DFT results

| Formula | Space group | Case | Theory | Remark | IP [eV] |
|---|---|---|---|---|---|
| PdSnS(010) slab | Pca2₁ | 18.3 Å thick film | HISS | doubtful: the k-points may have missed a band edge, or a crossing of bands | 4.07 |
| MgAc2O4 | I4/mmm | (100) surface, 9.8 Å film | SOGGA | - | 3.71 |
| lithium zirconium oxide(010) slab | Cmmm | 14.2 Å thick film | r²SCAN | doubtful: the cell isn't fully relaxed | 6.20 |
| InGa3Se4 | - | neutral Se vacancy (site 2 of 4) in a sheet, 32-atom cell | HSE | doubtful | 5.92 |